Calculated properties

Crystal	Space group	System	Theory	Remark	Result
Zr2AsN	-	slab model of the (110) surface, about 8 Å thick ({100} on the underlying cubic axes)	AM05	-	near-Fermi-level density of states (DOS, window half-width ≈ 0.2 eV) 0.462 states/eV per atom
Ba5AgZn4	P4/mmm	-	hybrid DFT (HSE06)	-	near-Fermi-level density of states (DOS, window half-width ≈ 0.2 eV) 0.761 states/eV per atom
TiTaWRu (110)	P4mm	13.3 Å film	mTASK	-	near-Fermi-level density of states (DOS, window half-width ≈ 0.2 eV) 0.729 states/eV per atom
TiNiAl2 (110)	P4/mmm	8.0 Å film	DFT (PBEsol)	-	near-Fermi-level density of states (DOS, window half-width ≈ 0.2 eV) 0.724 states/eV per atom
ordered Mg0.8Zn0.2Ag (110)	P4/mmm	9.2 Å film	hybrid DFT (HSE06)	doubtful	near-Fermi-level density of states (DOS, window half-width ≈ 0.2 eV) 0.301 states/eV per atom
AgCu	Cmmm	(001) surface, 9.6 Å film	DFT (PBEsol)	doubtful: the k-mesh, or the interpolation on it, may be too coarse	near-Fermi-level density of states (DOS, window half-width ≈ 0.2 eV) 0.373 states/eV per atom
MnFeAs (10-10)	P-62m	16.1 Å film	HISS	-	near-Fermi-level density of states (DOS, window half-width ≈ 0.2 eV) 0.256 states/eV per atom; DOS spin polarization near EF 17.56 %; highest spin magnetic moment among all atomic sites 4.130 μB
Nb2RhCo	P4/mmm	-	OFR2	-	near-Fermi-level density of states (DOS, window half-width ≈ 0.2 eV) 0.937 states/eV per atom
ZrAuIn	-	(10-10) film, about 12 Å thick (on the ordered crystal's own axes), with Pd for the outermost Au	DFT (r2SCAN)	-	near-Fermi-level density of states (DOS, window half-width ≈ 0.2 eV) 0.713 states/eV per atom
Ir2Co (001)	C2/m	12.0 Å film	hybrid DFT (HSE06)	-	near-Fermi-level density of states (DOS, window half-width ≈ 0.2 eV) 0.561 states/eV per atom; DOS spin polarization near EF -7.18 %; highest spin magnetic moment among all atomic sites 2.446 μB
BaIrRhB2	I-4m2	(100) surface, 3.9 Å film	HSE12s	doubtful	near-Fermi-level density of states (DOS, window half-width ≈ 0.2 eV) 0.519 states/eV per atom
CsVSe2 (100)	C2/c	10.5 Å film	vdW-DF-cx	-	near-Fermi-level density of states (DOS, window half-width ≈ 0.2 eV) 0.682 states/eV per atom; DOS spin polarization near EF 47.05 %; highest spin magnetic moment among all atomic sites 2.173 μB
ordered Ba0.5Sr0.5	-	slab model of the (001) surface, about 10 Å thick, with La for the outermost Ba	BEEF-vdW	-	near-Fermi-level density of states (DOS, window half-width ≈ 0.2 eV) 1.804 states/eV per atom
Sc5ZrAu4	P4/mmm	(110) surface, 9.3 Å film	DFT (r2SCAN)	-	near-Fermi-level density of states (DOS, window half-width ≈ 0.2 eV) 0.907 states/eV per atom
AgIn4	I4/mmm	(110) surface, 9.3 Å film	SCAN+rVV10	doubtful	near-Fermi-level density of states (DOS, window half-width ≈ 0.2 eV) 0.430 states/eV per atom
monoclinic lanthanum cobalt manganite (010)	-	8.1 Å film	DFT (PBEsol)	-	near-Fermi-level density of states (DOS, window half-width ≈ 0.2 eV) 0.482 states/eV per atom; DOS spin polarization near EF -49.96 %; highest spin magnetic moment among all atomic sites 2.887 μB
NbSn3S8	C2/m	sheet, 2 layers	r2SCAN+D3(BJ)	doubtful: the cells may differ in a second way, such as a distortion that only some of them made, so their differences needn't come from the stated change	near-Fermi-level density of states (DOS, window half-width ≈ 0.2 eV) 0.177 states/eV per atom
MnFe3Ni (11-20)	R3m	6.1 Å film	DFT (r2SCAN)	-	near-Fermi-level density of states (DOS, window half-width ≈ 0.2 eV) 0.656 states/eV per atom; DOS spin polarization near EF -53.26 %; highest spin magnetic moment among all atomic sites 3.864 μB
MgHf4InN2	P-6m2	(11-20) surface, 8.0 Å film	hybrid DFT (HSE06)	-	near-Fermi-level density of states (DOS, window half-width ≈ 0.2 eV) 0.430 states/eV per atom
Co3Ni (11-20)	R-3m	7.3 Å film	hybrid DFT (HSE06)	-	near-Fermi-level density of states (DOS, window half-width ≈ 0.2 eV) 0.192 states/eV per atom; DOS spin polarization near EF 47.12 %; highest spin magnetic moment among all atomic sites 2.203 μB
BaMgAu2Al2 (11-20)	P-3m1	4.5 Å film	mBEEF	-	near-Fermi-level density of states (DOS, window half-width ≈ 0.2 eV) 0.499 states/eV per atom
ScNiGa2	Cmcm	-	hybrid DFT (HSE06)	-	near-Fermi-level density of states (DOS, window half-width ≈ 0.2 eV) 0.294 states/eV per atom
Hf2As (10-10)	P-62m	18.7 Å film	DFT (r2SCAN)	-	near-Fermi-level density of states (DOS, window half-width ≈ 0.2 eV) 0.561 states/eV per atom
Ir8Cu	I4/mmm	(110) surface, 22.9 Å film	HSEsol	-	near-Fermi-level density of states (DOS, window half-width ≈ 0.2 eV) 0.814 states/eV per atom